First-principles data

| compound | space group | case | functional | remark | result |
|---|---|---|---|---|---|
| methylated a-SiO2 slab modeling SiOCH, bearing 2.8 Si-CH3 groups and 1.4 OH groups per nm² | - | reaction OH* + iPrOH → OiPr* + H2O (iPrOH = isopropanol), 1.45 nm² cell | optB88-vdW//r2SCAN+rVV10 | r2SCAN+rVV10 missed its lab check on barriers; one patch of a glass that a learned potential made; the slab may have a lower form | activation energy E_a referenced to the adsorbed state 1.35 eV; transition-state level, with the zero of energy at the separated reactants 0.39 eV |
| adsorbed H atoms on the Si-terminated RhSi(011) facet, MnP prototype, axis order b < a < c | - | 1.58 nm² cell | rev-vdW-DF2 | at best metastable in rev-vdW-DF2 | Φ(θ = 20.2 nm⁻²) 4.53 eV; mean net charge per adsorbate from Bader analysis, coverage 20.2 per nm² -0.23 e |
| diamond cubic Si | Fd-3m | C on Si's site next to interstitial Cl, charge +1, C1 symmetry, local vibrational mode: the 2nd highest of 3, mainly a stretch of Si-C | DFT (r2SCAN) | - | mode kinetic energy fraction on the defect C 0.79; fraction of the mode's kinetic energy on a Si atom 2.01 Å from the defect's C atom 0.13; fraction of the mode's kinetic energy on a Si atom 2.03 Å from the defect's C atom 0.02; fraction of the mode's kinetic energy on a Si atom 2.04 Å from the defect's C atom 0.02; vibration angle of the defect's C atom from a ⟨111⟩ direction 9 degrees |
| pristine Ru(0001) | - | reaction triazole → C2H2N3* + H* (by N-H scission; triazole = 1,2,4-triazole), 1.01 nm² cell, gas at 10 Pa | transition-state theory on optB88-vdW//r2SCAN+rVV10 | r2SCAN+rVV10 missed its lab check on sticking probabilities; with estimated vibrations | base-10 logarithm of the per-site net rate in s⁻¹ at 150 °C, assuming no competing reactions 4.5; base-10 logarithm of the per-site net rate in s⁻¹ at 250 °C, assuming no competing reactions 4.4; base-10 logarithm of the per-site net rate in s⁻¹ at 350 °C, assuming no competing reactions 4.4; base-10 logarithm of the per-site net rate in s⁻¹ at 450 °C, assuming no competing reactions 4.4 |
| NH2-terminated AlN(0001) with NH3 replacing NH2 on one in four of the top Al atoms | - | C atom (in C2H3O2, which has no bond to the surface; bonded to 2 O and C) of reacted acetic acid (split into C2H3O2 (with no bond to the surface) and H (on N)), coverage 1.00 per nm² | HSE06 ΔSCF on r2SCAN+rVV10 geometries | not checked against measurements; the slab has an unscreened polarization field; other products may be lower | C 1s BE shift (reference: C attached to C and 2 O in AcOH vapor) -3.65 eV |
| O(2×1)/Mo(110) with threefold-hollow adsorption at θ_O = 0.5 | - | surface Mo atom (bonded to O and 10 Mo, and to Ru of the adsorbate; 1.1 Å below the adsorbate-free surface's top heavy atom; one of 2 alike) beside reacted (benzene)(1,3-cyclohexadiene)ruthenium (split into C6H8Ru (on Mo and O) and C6H6 (with no bond to the surface)), coverage 0.89 per nm² | r2SCAN ΔSCF on r2SCAN+rVV10 geometries | its lab check passed, but had no case like this; other products may be lower | Mo 3d5/2 XPS peak position on a Fermi-referenced binding-energy scale calibrated with one measured line 228.10 eV; molybdenum 3d5/2 core-electron binding energy shift (ΔCEBE) from the same level in the substrate 0.20 eV; initial-state component of the Mo 3d5/2 binding energy shift with respect to the substrate line 0.32 eV; final-state (screening) contribution to the Mo 3d5/2 binding energy shift from the substrate line -0.12 eV |
| cassiterite (stannic oxide) | - | Mg-on-Sn substitution, charge +1, spin 3/2, about Cs symmetry, nucleus: Sn with 6 O at 2.02 to 2.08 Å, 4.26 Å from the atom with the most spin, mean of 2 alike | hybrid DFT (HSE06) | a lower, rearranged state exists; the ground state is unsure; the isotropic part lacks core polarization | Fermi contact term of the ¹¹⁹Sn hyperfine interaction 7.58 MHz; anisotropic part (A∥ − a)/2 of the ¹¹⁹Sn hyperfine interaction -0.16 MHz |
| gas-phase ion-pair formation e⁻ + SiH3CH2SiH2Me → CH3SiH2CH2SiH2⁺ (rearranged) + H⁻ + e⁻ | - | parent molecule: 1,3-disilabutane | CCSD(T)//ωB97X-D3(BJ) | not checked against measurements | thermochemical onset at 0 K 9.50 eV |
| shorted metal-ferroelectric-metal structure of Pca2_1 Hf0.5Zr0.5O2(001) with Mo(110) as top and bottom electrodes | - | 8 cation planes thick, ordered alloy, bcc Mo strained to fit the film, abrupt single-domain model, polarization counted from cubic fluorite, with 1/2 O added for each outermost cation at its top interface, polarized away from the top interface | r2SCAN+rVV10 | not checked against measurements; includes any change in the interface's reconstruction | energy relative to the stoichiometric interface (O2 reference at 0 K, uncorrected) -4.28 eV per O added |
| bare, unpassivated amorphous InGaZnO4 | - | surface O atom (bonded to 2 Ga and Zn; 3.1 Å below the surface's top heavy atom) | HSE06 ΔSCF on r2SCAN+rVV10 geometries | its lab check passed, but had no case like this; one small patch, and a learned potential made the glass | vacuum-referenced O 1s core-level binding energy calibrated against one experimental peak 536.42 eV; oxygen 1s core-electron binding energy shift (ΔCEBE) from the same level in the substrate 0.38 eV |
| NiSi2 | Fm-3m | free-standing 1.24 nm thick (111) film, 12 atomic layers, both faces Si-terminated and cut 0.78 Å above the next Ni layer, with 8 H atoms/nm² adsorbed in an ordered layer on the top face | PBEsol on rescaled r2SCAN geometries | not checked against measurements | surface binding energy per adsorbed H atom with respect to ½ H2 (negative if favourable, not ZPE-corrected) -0.31 eV |
| amorphous MoO3 with an OH density of 4.1 nm⁻², as a model of native Mo oxide | - | reaction HfCp2Cl2 → Hf(C5H5)2Cl* + Cl* (HfCp2Cl2 = dichlorobis(cyclopentadienyl)hafnium), 1.46 nm² cell | HSE06-D3(BJ)//r2SCAN+rVV10 | not checked against measurements; one patch of a glass that a learned potential made | ΔE_rxn (separated reactants → adsorbed products) -1.42 eV |
| the aqueous cleavage of the Si-C bond of Si(OH)F2-CH2SiH3 (a cluster model of SiC or SiCO) by acid hydrolysis with H3O⁺ | - | 3 further explicit waters, etchant at 1 mol/L, associative path | LC-ωPBE-D3(BJ)/SMD//B3LYP-D4 | this method missed its lab check; probably too high, as the hydronium must stay beside the bond | ΔG_RC relative to isolated reactants (T = 25 °C) 35.4 kJ mol⁻¹; activation free energy from the separated reactants to the first transition state (Si–O bond formation) at 25 °C 63.4 kJ mol⁻¹; Gibbs free energy change from the separate reactants to transition state 2 (Si–C bond rupture with 3 H transfers) at 25 °C 187.2 kJ mol⁻¹; ΔG(separated reactants → product complex) at 25 °C -27.6 kJ mol⁻¹ |
| reaction cyclo[CH2CH2CHCHCH]* → CpH* + H* on Al-terminated θ-CuAl2(001) | - | - | RPBE//rev-vdW-DF2 | - | forward activation barrier from the adsorbed reactant 1.17 eV |
| NiAl (nickel monoaluminide) | Pm-3m, #221 | free-standing 1.82 nm thick (110) film, 9 atomic layers | PBEsol on rescaled r2SCAN geometries | not checked against measurements | formation energy per atom relative to the parent bulk crystal at 0 K 0.146 eV per atom; excess energy normalized by the nominal surface area at 0 K 1.81 J/m² |
| p-OSG (SiCOH) with 2 CH3 per 3 Si (cell composition Si27C18O45H54) | - | one CO molecule, at one cell's bottleneck, centred 2.93 Å from the nearest atom of the undisturbed glass, closest contact C to H 2.85 Å | PBE0-D3(BJ) on r2SCAN+rVV10 geometries | not checked against measurements; the glass is a bond-switching model; what the saddle joins is unconfirmed; a lower path may be missing; the top is approximate, as no saddle converged | permeation energy barrier ΔE_perm (top of the easiest pathway through the glass, with the free gas as zero) -0.15 eV; activation energy for diffusion, from the most stable site to the top of the easiest path through the glass 0.10 eV |